Calculated properties

At the rev-vdW-DF2 level, SnSi3O6 (space group R3) (on the lattice of SnGe3O6) shows a c33 of 13.59 GPa, a c44 of 7.92 GPa and a Poisson's ratio from the Hill-averaged bulk and shear moduli of 0.214.
At the DFT-r2SCAN level, Mg2LaTaO6 (space group R-3) shows a c33 of 280.9 GPa, a c44 of 74.98 GPa, a Poisson's ratio from the Hill-averaged bulk and shear moduli of 0.283, a longitudinal acoustic velocity (polycrystalline average) of 6.721 km s⁻¹, an isotropic aggregate V_S of 3.699 km s⁻¹ and a Debye temperature (elastic) of 524.1 K.
At the DFT-PBEsol level, YCuAl4Ge2 (space group R-3m) shows a c33 of 161.0 GPa, a c44 of 60.58 GPa, a Poisson's ratio from the Hill-averaged bulk and shear moduli of 0.235, a longitudinal acoustic velocity (polycrystalline average) of 6.006 km s⁻¹, an isotropic aggregate V_S of 3.534 km s⁻¹ and a Debye temperature (elastic) of 441.0 K.
According to DFT-PBEsol, CaRu2BSi2 (space group P4/mmm) has a c33 of 288.5 GPa, a c44 of 70.13 GPa, a Poisson's ratio from the Hill-averaged bulk and shear moduli of 0.237, a longitudinal acoustic velocity (polycrystalline average) of 7.235 km s⁻¹, an isotropic aggregate V_S of 4.246 km s⁻¹ and a Debye temperature (elastic) of 571.6 K.